Simulation summary

CH3C(CH2)CH3 adsorbed on Mo(111) | rev-vdW-DF2 | shortest adsorbate-to-substrate C–Mo bond distance: 2.24 angstrom | shortest adsorbate-to-substrate H–Mo bond distance: 2.10 angstrom | maximum C-C bond length within the adsorbate: 1.53 angstrom | d(C–H) in the adsorbate: 1.15 angstrom